First-principles data

Si2H6* → 2 SiH3* reaction on silicon-terminated NbSi2(10-12) carrying a 3.9 nm⁻² N(CH3)2 precoverage, surface cell area 1.53 nm² | rev-vdW-DF2 (remark: this method missed its lab check on clean surfaces' barriers; the layer rearranges into a higher form than its reference, and a lower one may exist; an earlier saddle may be higher) | reverse barrier height, Eb,rev, from products at infinite separation on the surface 0.83 eV | ETS − E(gas-phase reactant) -0.18 eV
splitting of surface-bound Al(CH3)2Cl into adsorbed Al(CH3)2 and one chlorine adatom on the aluminum-terminated (110) face of Al3Ta precovered with 8.6 carbon atoms per square nanometer, surface cell area 1.4 nm² | RPBE//rev-vdW-DF2 (remark: the surface itself rearranges; the layer rearranges into a higher form than its reference, and a lower one may exist; the layer rearranges into a lower form than its reference; the layer has a lower arrangement that the search missed; may include a further rebuilding of the surface; further bonds break past the saddle) | reverse barrier height, Eb,rev, from products at infinite separation on the surface 0.96 eV
transfer of one chlorine atom from SiHCl3* to the surface, leaving SiHCl2*, on CoSi(100) (Co/Si-terminated, 3.4 preadsorbed CO/nm²), surface cell area 1.17 nm² | rev-vdW-DF2 (remark: this method missed its lab check on clean surfaces' barriers; only an estimate, as no saddle converged) | reverse barrier height, Eb,rev, from products at infinite separation on the surface 0.72 eV | ETS − E(gas-phase reactant) -1.18 eV
surface reaction SiH2Cl2* → SiH2Cl* + Cl* on the (110) face of CsCl-type RuSi with mixed Ru–Si termination and 3.1 preadsorbed PF3 per nm², surface cell area 0.97 nm² | r2SCAN+rVV10//rev-vdW-DF2 (remark: the same calculation in rev-vdW-DF2 missed its lab check on clean surfaces' barriers; the barrier may be too high, as the path starts above the reactants' lowest state) | reverse barrier height, Eb,rev, from products at infinite separation on the surface 0.73 eV | ETS − E(gas-phase reactant) -0.62 eV | change in transition-state energy from the clean surface, with both energies relative to the gas 0.25 eV
the reaction MoO2I2* → MoO2I* + I* on Mo(110) precovered with 8.9 C per nm², 1.12 nm² cell | RPBE//rev-vdW-DF2 (remark: the surface itself rearranges; the layer rearranges into a higher form than its reference, and a lower one may exist; the layer has a lower arrangement that the search missed; may include a further rebuilding of the surface) | reverse barrier height, Eb,rev, from products at infinite separation on the surface 0.28 eV
the reaction Ta(Cp)* → Ta* + (Cp)* on Si-terminated TaSi2(10-12) precovered with 15.7 Si per nm², 1.53 nm² cell | optB88-vdW//rev-vdW-DF2 (remark: the same calculation in rev-vdW-DF2 missed its lab check on clean surfaces' barriers; the surface itself rearranges; the layer rearranges into a lower form than its reference; an adsorbed state may be short-lived; the layer has a lower arrangement that the search missed; the layer is metastable; DFT didn't follow the whole path) | reverse barrier height, Eb,rev, from products at infinite separation on the surface 2.40 eV
the reaction SiH2I2* → SiH2I* + I* on Si-terminated tetragonal WSi2(112) precovered with 5.6 I per nm², 1.24 nm² cell | rev-vdW-DF2 (remark: this method missed its lab check on clean surfaces' barriers; the surface itself rearranges; the layer rearranges into a higher form than its reference, and a lower one may exist; an adsorbed state may be short-lived; the layer has a lower arrangement that the search missed; may include a further rebuilding of the surface) | reverse barrier height, Eb,rev, from products at infinite separation on the surface 1.07 eV
reaction AlH(CH3)2* → Al(CH3)2* + H* on Al-terminated RuAl(100) precovered with 1.9 dmbd per nm², 1.61 nm² cell, dmbd: 2,3-dimethylbutadiene | optB88-vdW//rev-vdW-DF2 (remark: the same calculation in rev-vdW-DF2 missed its lab check on clean surfaces' barriers; the program warned about an electronic state) | reverse barrier height, Eb,rev, from products at infinite separation on the surface 0.87 eV
reaction Rh(cyclo[CCHCHCHCH])* → Rh* + cyclo[CCHCHCHCH]* on Si-terminated MnP-type RhSi(011) (axes b < a < c) precovered with 15.2 Si per nm², surface cell area 1.58 nm² | rev-vdW-DF2 (remark: this method missed its lab check on clean surfaces' barriers; the saddle has no imaginary mode on a rigid slab; the surface itself rearranges) | reverse barrier height, Eb,rev, from products at infinite separation on the surface 0.77 eV | change in transition-state energy from the clean surface, with both energies relative to the gas -1.37 eV
bond cleavage in N2O* to yield N2* and O* on Ir(111) with an acetylacetonate adlayer of 3.1 ligands nm⁻², 1.61 nm² cell, acac: acetylacetonate | r2SCAN+rVV10//rev-vdW-DF2 (remark: the same calculation in rev-vdW-DF2 missed its lab check on clean surfaces' barriers; the layer rearranges into a lower form than its reference; the layer has a lower arrangement that the search missed; the search may have missed a lower arrangement of the layer) | reverse barrier height, Eb,rev, from products at infinite separation on the surface 1.79 eV
reaction Si3H8* → SiH3SiH2* + SiH3* on Ni-terminated δ-Ni2Si(100) (axes b < a < c) precovered with 5.7 CO per nm², surface cell area 1.05 nm² | optB88-vdW//rev-vdW-DF2 (remark: the same calculation in rev-vdW-DF2 missed its lab check on clean surfaces' barriers; the layer rearranges into a higher form than its reference, and a lower one may exist; the barrier may be too high, as the path starts above the reactants' lowest state) | reverse barrier height, Eb,rev, from products at infinite separation on the surface 2.20 eV
SiH4(ads) → SiH3(ads) + H(ads) on Si-terminated NiSi2(111), PF3-precovered at 1.7 nm⁻², surface cell area 1.15 nm² | RPBE//rev-vdW-DF2 (remark: an adsorbed state may be short-lived) | reverse barrier height, Eb,rev, from products at infinite separation on the surface 1.58 eV
Si3H8(ads) → SiH3SiHSiH3(ads) + H(ads) on Si-terminated CoSi2(111), CO-precovered at 3.6 nm⁻², surface cell area 1.12 nm² | r2SCAN+rVV10//rev-vdW-DF2 (remark: the same calculation in rev-vdW-DF2 missed its lab check on clean surfaces' barriers; an adsorbed state may be short-lived) | reverse barrier height, Eb,rev, from products at infinite separation on the surface 1.34 eV
the reaction SiH2I2* → SiHI2* + H* on Si-terminated Mo3Si(110) precovered with 7.4 Br per nm², 1.35 nm² cell | r2SCAN+rVV10//rev-vdW-DF2 (remark: the same calculation in rev-vdW-DF2 missed its lab check on clean surfaces' barriers; the layer rearranges into a higher form than its reference, and a lower one may exist; an adsorbed state may be short-lived; only an estimate, as no saddle converged) | reverse barrier height, Eb,rev, from products at infinite separation on the surface 0.19 eV
reaction Si3H8* → SiH3SiH2* + SiH3* on Si-terminated tetragonal MoSi2(112) precovered with 3.6 (Cp) per nm², surface cell area 1.65 nm² | r2SCAN+rVV10//rev-vdW-DF2 (remark: the same calculation in rev-vdW-DF2 missed its lab check on clean surfaces' barriers; the layer rearranges into a higher form than its reference, and a lower one may exist; the barrier may be too high, as the path starts above the reactants' lowest state; the search may have missed a lower arrangement of the layer) | reverse barrier height, Eb,rev, from products at infinite separation on the surface 1.79 eV
the reaction H2* → 2 H* on Ru(10-15) precovered with 1.2 cymene per nm², 1.69 nm² cell, cymene: p-cymene | r2SCAN+rVV10//rev-vdW-DF2 (remark: the same calculation in rev-vdW-DF2 missed its lab check on clean surfaces' barriers; the top lies below the separated reactants or products) | reverse barrier height, Eb,rev, from products at infinite separation on the surface 1.14 eV | ETS − E(gas-phase reactant) -1.03 eV